formula & symmetry & theory & formation energy referenced to the F4̄3m phases of GaP and GaN [meV atom⁻¹] \\
\hline
Ga₂PN & P4̄m2 & r2SCAN+D4 & 253.1 \\